Computed values

Task: estimate the r²SCAN result for W solute at the fcc Rh Σ3 (111)[1-10] STGB (coherent twin) (substituting for Rh, 1.33 solute atoms per nm²).
Answer: nearest-neighbour W–Rh spacing (minimum) 2.66 Å, Bader-analysis charge state of the tungsten solute (negative = electrons gained) 1.18 e and expansion normal to the boundary relative to the clean boundary 0.01 Å